First-principles data

Calculations on the reaction O-H* + HfCl4 → O-HfCl3* + HCl on α-cristobalite SiO2(101) with 4.9 single silanols per nm² (1.63 nm² cell) with r2SCAN+rVV10 (remark: this method missed its lab check on barriers; a higher saddle may lie on the way) yield a surface reaction barrier starting from the adsorbed state of 0.39 eV and an apparent barrier (transition state vs. separated reactants) of -0.80 eV.
With ωB97M-V//r2SCAN+rVV10, we obtain for the reaction [C4H9O3P]H* + Mo(NtBu)2(NMe2)2 → [C4H9O3P]Mo(NtBu)2(NMe2)* + HNMe2 (Mo(NtBu)2(NMe2)2 = bis(tert-butylimido)bis(dimethylamido)molybdenum) at a full inhibitor layer of butylphosphonic acid (bound by BuPO3H2 + OH* → PC4H10O3* + H2O; 5.4 per nm²) on amorphous Al2O3 with 7.2 OH/nm² (1.11 nm² cell) (remark: not checked against measurements; crowded by its periodic images; one patch of a glass that a learned potential made; the reference layer relaxed to a lower form; the slab has a lower form) a surface reaction barrier starting from the adsorbed state of 1.15 eV.
With RPBE//r2SCAN+rVV10, we obtain for the reaction Ru(tmm)(CO)3 → Ru(tmm)(CO)2* + CO (Ru(tmm)(CO)3 = tricarbonyl(trimethylenemethane)ruthenium) on TiN(111), with a full layer of F in the places of the next N (0.93 nm² cell) (remark: r2SCAN+rVV10 missed its lab check on barriers; a higher saddle may lie on the way) a surface reaction barrier starting from the adsorbed state of 2.01 eV and an apparent barrier (transition state vs. separated reactants) of 2.29 eV.
Calculations on the reaction Si-H* + aniline → Si-NHPh* + H2 on NH2- and H-passivated Si(100)-(2×1) with one of each on every dimer and the NH2 groups lined up on a single side of the row (1.18 nm² cell) with ωB97M-V//r2SCAN+rVV10 (remark: r2SCAN+rVV10 missed its lab check on barriers) yield a surface reaction barrier starting from the adsorbed state of 2.08 eV and an apparent barrier (transition state vs. separated reactants) of 1.40 eV.
With r2SCAN+rVV10, we obtain for the reaction MoO2Cl2 → MoO2Cl* + Cl* at a full inhibitor layer of butanal (bound by butanal → C4H7O* + ½ H2; 5.9 per nm²) on bare Mo(110) (1.54 nm² cell) (remark: not checked against measurements; from a constrained structure, not a true saddle; the adsorbed precursor is ionized, so this holds only at about one per cell; the inhibitors move aside, over an unknown barrier) a surface reaction barrier starting from the adsorbed state of 1.66 eV.
With r2SCAN+rVV10, we obtain for the reaction H* + H* → H2(g) (recombinative desorption) at the two atoms of one dimer (Si-H and Ge-H) on H-covered Si0.5Ge0.5(001)-2×1, strained to the lattice of Si (−2.0%) (2.36 nm² cell) (remark: this method missed its lab check on barriers; a higher saddle may lie on the way; one random arrangement of the alloy; other bonds change too; the surface rearranged as it relaxed) an activation energy of 2.24 eV and a barrier for the back reaction of the adsorbed products of 0.52 eV.
With ωB97M-V//r2SCAN+rVV10, we obtain for the reaction [C2H3O2]* + Hf(OiPr)4 → OiPr* + [C2H3O2]Hf(OiPr)3 (Hf(OiPr)4 = tetraisopropoxohafnium) at a full inhibitor layer of acetic acid (bound by AcOH + NH2* → C2H3O2* + NH3; 4.3 per nm²), less one molecule per cell, on amorphous Si3N4 with 4.3×10¹⁴ cm⁻² NH2 and 4.3×10¹⁴ cm⁻² NH (1.16 nm² cell) (remark: not checked against measurements; crowded by its periodic images; from a constrained structure, not a true saddle; its edge-sharing tetrahedra may be unusually reactive; one patch of a glass that a learned potential made; the slab has a lower form) a surface reaction barrier starting from the adsorbed state of 1.93 eV.
Calculations on the etch step *PtCl3 + *Cl → PtCl4(g) (the Pt is an adatom, and takes Cl from the terrace) on Pt(111) with 5.6 Cl per nm² on its terrace (1.07 nm² cell) with rev-vdW-DF2//r2SCAN+rVV10 (remark: not checked against measurements; a higher saddle may lie on the way; its electronic state is in doubt) yield an activation energy of 0.51 eV and an E_TS − E_products(ads) of 0.36 eV.
With rev-vdW-DF2 on r2SCAN+rVV10 geometries, we obtain for the reaction Si-Si + HF → Si-F + H-Si of one molecule with one Si-Si bond in a-SiC:H (42 at.% H, Si40C44H60) (at the bond with the lowest transition state found) (remark: barely checked against measurements; the glass is a bond-switching model; probably about 0.2 eV too low, to judge by coupled cluster on molecules) an activation energy E_a from the lowest-energy pre-reaction state at the bond of 1.06 eV.
Calculations on the reaction Al(CH3)3(g) + NH2* → NH(Al(CH3)2)* + CH4(g) (exchange with a surface group; the two bonds swap partners) at a surface Ga atom on otherwise uncovered (10-10) surface of GaN (a neighbouring N bears H, 1.32 nm² cell) with r2SCAN+rVV10 (remark: not checked against measurements) yield a barrier height referenced to the adsorbed state of 1.75 eV, an apparent activation energy (TS relative to the separated reactants) of -0.59 eV and a barrier for the back reaction of the adsorbed products of 1.41 eV.
With optB88-vdW//r2SCAN+rVV10, we obtain for the reaction O-H* + RuCpEt(CO)2 → O-RuEt(CO)2* + CpH (RuCpEt(CO)2 = dicarbonyl(cyclopentadienyl)(ethyl)ruthenium) on Cu2O(100) with 5.6 bridging OH per nm² (a model of copper's native oxide) (1.43 nm² cell) (remark: r2SCAN+rVV10 missed its lab check on barriers; a higher saddle may lie on the way) a surface reaction barrier starting from the adsorbed state of 1.41 eV and an apparent barrier (transition state vs. separated reactants) of 0.55 eV.
With RPBE//r2SCAN+rVV10, we obtain for the reaction Cl* + H* → HCl(g) (recombinative desorption; both atoms leave one Ge atom) with both atoms from the first of two neighbouring top atoms that aren't dimerised (GeH-Cl and GeH-H) on Ge(001)-(2×1) with all other surface sites capped by H (2.56 nm² cell) (remark: r2SCAN+rVV10 missed its lab check on barriers) an activation energy of 1.62 eV and a barrier for the back reaction of the adsorbed products of 0.81 eV.
With RPBE//r2SCAN+rVV10, we obtain for the reaction GeH4(g) → GeH3* + H* (dissociative adsorption) at the two atoms of one dimer (bare Si and bare Si) on clean Si(001)-2×1, with one Sn atom just under the site (2.36 nm² cell) (remark: r2SCAN+rVV10 missed its lab check on barriers) a barrier height referenced to the adsorbed state of 0.37 eV, an apparent activation energy (TS relative to the separated reactants) of 0.35 eV and a reverse barrier height E_b,rev of 2.12 eV.
With HSE06-D3(BJ)//r2SCAN+rVV10, we obtain for the reaction Mo(MeCp)(CO)2(NO) → Mo(CO)2(NO)* + MeCp* (Mo(MeCp)(CO)2(NO) = dicarbonyl(methylcyclopentadienyl)(nitrosyl)molybdenum) on amorphous TiO2 with 4.1 OH per nm² (1.46 nm² cell) (remark: r2SCAN+rVV10 missed its lab check on barriers; a lower path may exist; one patch of a glass that a learned potential made; the saddle may be that of another motion) a surface reaction barrier starting from the adsorbed state of 2.00 eV and an apparent barrier (transition state vs. separated reactants) of 0.80 eV.
Calculations on the reaction Si-O + H2O → Si-OH + H-O of one molecule with one Si-O bond in non-crystalline Y2Si2O7 (at one 1.66 Å bond picked as typical, with the attacked Si bonded to 4 O, and the leaving O to 1 Si and 2 Y at angles of 99° and 126° to the bond) with r2SCAN+rVV10 (remark: barely checked against measurements; a learned potential made the glass; other bonds change too; probably about 0.2 eV too low, to judge by coupled cluster on molecules; the search is unsure in glasses with a metal; includes the molecule's move from another atom, where it may react more easily; a higher saddle may lie on the way) yield an activation energy E_a from the lowest-energy pre-reaction state at the bond of 0.65 eV.
With r2SCAN+rVV10, we obtain for the etch step *WO2Cl + *Cl → WO2Cl2(g) (the W is an adatom, and takes Cl from the terrace) on W(110) at a terrace loading of 3.5 Cl/nm² (1.13 nm² cell) (remark: not checked against measurements) an activation energy of 0.50 eV, an E_TS − E_products(ads) of 0.08 eV and an effective activation energy E_a,eff (largest uphill climb from any state to a later one, desorption included) of 5.21 eV.
Calculations on the reaction H* + H* → H2(g) (recombinative desorption) at two bonded surface atoms (Ge-H and Sn-H) on hydrogen-passivated germanium (110) surface (1.36 nm² cell) with HSE06-D3(BJ)//r2SCAN+rVV10 with a CCSD(T) cluster correction (remark: r2SCAN+rVV10 missed its lab check on barriers; a higher saddle may lie on the way; the surface rearranged as it relaxed) yield an activation energy of 2.13 eV and a barrier for the back reaction of the adsorbed products of 1.18 eV.
With rev-vdW-DF2//r2SCAN+rVV10, we obtain for the reaction C6H11O* + H* → C6H12O at a full inhibitor layer of 3-hexyne (bound by hexyne + H* → C6H11*; 2.7 per nm²) on model native oxide of Mo: a-MoO3, 4.1 OH nm⁻² (1.46 nm² cell) (remark: r2SCAN+rVV10 missed its lab check on layers' densities and losses; one patch of a glass that a learned potential made; the reference surface relaxed to a lower form) an activation barrier of 1.20 eV, an energy of reaction to the adsorbed products of 0.80 eV, an overall reaction energy to the desorbed, non-interacting products of 2.47 eV and an energy cost of desorbing the volatile by-product of 1.67 eV.
Calculations on the reaction O-AlMe2* + H2O → O-AlMe(OH)* + CH4 (co-reactant's ligand exchange; following O-H* + AlMe3 → O-AlMe2* + CH4; the grafted Al is bonded to one O and one OH of the surface) on amorphous InGaZnO4 with 6.9 OH/nm² (1.16 nm² cell) with RPBE//r2SCAN+rVV10 (remark: r2SCAN+rVV10 missed its lab check on barriers; one patch of a glass that a learned potential made; other bonds change too; the barrier may be largely the molecule's release from another site) yield a barrier height referenced to the adsorbed state of 1.12 eV, an apparent activation energy (TS relative to the separated reactants) of 0.85 eV and a barrier for the back reaction of the adsorbed products of 1.05 eV.
With rev-vdW-DF2//r2SCAN+rVV10, we obtain for the ligand transfer F* + AlCl(CH3)2 → Cl* + AlF(CH3)2, which hands Cl to a top Ga atom (originally bonded to 3 F and 2 O; already with 1 Cl in place of as many F) on surface-fluorinated β-Ga2O3(010), 11.6 F nm⁻² (1.37 nm² cell) (remark: r2SCAN+rVV10 missed its lab check on barriers; a higher saddle may lie on the way; the surface is metastable, as it has a lower form) an E(TS) − E(adsorbed state) of 0.46 eV and an energy of the transition state relative to the isolated reactants of -1.30 eV.
Calculations on the etch step *AlF + HCl(g) → *AlF-Cl + H (on 1 N) (HCl splitting its H-Cl bond) on AlN(10-10) with all outermost Al and N atoms singly capped by F and H respectively (0.93 nm² cell) with r2SCAN+rVV10 (remark: not checked against measurements; a higher saddle may lie on the way) yield an E_act (adsorbed reactants → TS) of 2.13 eV, an E(TS) − E(separated reactants) of 1.68 eV and a back-reaction barrier of 1.17 eV.
Calculations on the reaction O-H* + RuCpEt(CO)2 → O-RuEt(CO)2* + CpH (RuCpEt(CO)2 = dicarbonyl(cyclopentadienyl)(ethyl)ruthenium) on amorphous HfO2 with 6.7 OH/nm² (1.19 nm² cell) with rev-vdW-DF2//r2SCAN+rVV10 (remark: r2SCAN+rVV10 missed its lab check on barriers; a higher saddle may lie on the way; one patch of a glass that a learned potential made) yield a surface reaction barrier starting from the adsorbed state of 1.40 eV and an apparent barrier (transition state vs. separated reactants) of 0.55 eV.
Calculations on the ligand transfer F* + SiHCl(CH3)2 → Cl* + SiHF(CH3)2, which hands Cl to a top Zr atom (originally bonded to 6 F) on ZrF4(-111) in the β phase (1.80 nm² cell) with r2SCAN+rVV10 (remark: this method missed its lab check on barriers; the barrier may be largely the molecule's release from another site) yield an E(TS) − E(adsorbed state) of 0.95 eV, an energy of the transition state relative to the isolated reactants of 0.30 eV, an E_TS − E_products(ads) of 0.86 eV and an effective activation energy E_a,eff (largest uphill climb from any state to a later one, desorption included) of 0.95 eV.
With HSE06-D3(BJ)//r2SCAN+rVV10, we obtain for the reaction N-H* + SiH3Cl → N-SiH3* + HCl on amorphous Si2N2O slab bearing NH2 (1.7 nm⁻²), OH (3.4 nm⁻²) and NH (3.4 nm⁻²) (1.18 nm² cell) (remark: r2SCAN+rVV10 missed its lab check on barriers; its edge-sharing tetrahedra may be unusually reactive; one patch of a glass that a learned potential made; the saddle may be that of another motion; the slab has a lower form) a surface reaction barrier starting from the adsorbed state of 0.61 eV and an apparent barrier (transition state vs. separated reactants) of 0.09 eV.
With RPBE//r2SCAN+rVV10, we obtain for the ligand transfer F* + TiCl4 → Cl* + TiFCl3, which hands Cl to the added Hf atom (originally bonded to 6 F) on HfF4(100) with a single HfF4 unit added (1.52 nm² cell) (remark: r2SCAN+rVV10 missed its lab check on barriers; a higher saddle may lie on the way) an E(TS) − E(adsorbed state) of -0.12 eV, an energy of the transition state relative to the isolated reactants of 0.52 eV, an E_TS − E_products(ads) of 0.14 eV and an effective activation energy E_a,eff (largest uphill climb from any state to a later one, desorption included) of 0.64 eV.
With r2SCAN+rVV10, we obtain for the reaction O-H* + hexyne → O-(hexyne·H)* (hexyne = 3-hexyne) on wz-CoO(0001) with 5.7 bridging OH nm⁻², as a model of the native oxide on cobalt (1.40 nm² cell) (remark: this method missed its lab check on barriers; a lower path may exist) a surface reaction barrier starting from the adsorbed state of 1.15 eV and an apparent barrier (transition state vs. separated reactants) of 0.40 eV.
With r2SCAN+rVV10, we obtain for the reaction Si-N + H2O → Si-OH + H-N of one molecule with one Si-N bond in silicon-rich hydrogenated amorphous silicon nitride (SiN:H) with 13% H (modelled as Si52N56H16) (at one 1.73 Å bond picked as typical, with the attacked Si bonded to 1 H, 2 N and 1 Si, and the leaving N to 3 Si at angles of 108° and 127° to the bond) (remark: barely checked against measurements; the glass is a bond-switching model; other bonds change too; probably about 0.2 eV too low, to judge by coupled cluster on molecules; includes the molecule's move from another atom, where it may react more easily; the attacked bond doesn't fully break) an activation energy E_a from the lowest-energy pre-reaction state at the bond of 1.93 eV.
Calculations on the reaction Ti-O + H2O → Ti-OH + H-O of one molecule with one Ti-O bond in non-crystalline SrTiO3 (at one 1.87 Å bond picked as typical, with the attacked Ti bonded to 4 O, and the leaving O to 2 Ti and 2 Sr at angles of 89°, 91° and 136° to the bond) with r2SCAN+rVV10 (remark: barely checked against measurements; a learned potential made the glass; other bonds change too; probably about 0.2 eV too low, to judge by coupled cluster on molecules; the search is unsure in glasses with a metal; includes the molecule's move from another atom, where it may react more easily; leaves out any barrier to the bond's final parting; a higher saddle may lie on the way) yield an activation energy E_a from the lowest-energy pre-reaction state at the bond of 0.39 eV.
With HSE06-D3(BJ)//r2SCAN+rVV10, we obtain for the reaction SiH4(g) + H* → SiH3* + H2(g) (exchange with a surface group; the molecule's Si atom gives one of its own H atoms to the leaving group, and takes the surface's) at a surface Si atom at a step's edge on H-covered 4H-SiC(000-1) with bilayer steps (2.62 nm² cell) (remark: not checked against measurements) a barrier height referenced to the adsorbed state of 2.36 eV, an apparent activation energy (TS relative to the separated reactants) of 2.06 eV, a barrier for the back reaction of the adsorbed products of 2.02 eV and a maximum uphill energy along the full pathway through desorption, from any state to any later one of 2.36 eV.
Calculations on the reaction AcOH → OAc* + H* (by O-H scission; AcOH = acetic acid) on amorphous Ta2O5 with 4.7 OH/nm² (1.27 nm² cell) with r2SCAN+rVV10 (remark: this method missed its lab check on barriers; one patch of a glass that a learned potential made; the slab has a lower form) yield a surface reaction barrier starting from the adsorbed state of 0.36 eV and an apparent barrier (transition state vs. separated reactants) of -1.20 eV.
Calculations on the reaction Si-O + HF → Si-F + H-O of one molecule with one Si-O bond in amorphous Hf2Si2O5N2 (at one 1.59 Å bond picked as typical, with the attacked Si bonded to 2 O and 2 N, and the leaving O to 1 Si and 1 Hf at an angle of 171° to the bond) with r2SCAN+rVV10 (remark: barely checked against measurements; a learned potential made the glass; other bonds change too; probably about 0.2 eV too low, to judge by coupled cluster on molecules; the search is unsure in glasses with a metal; includes the molecule's move from another atom, where it may react more easily; the attacked bond doesn't fully break) yield an activation energy E_a from the lowest-energy pre-reaction state at the bond of 1.43 eV.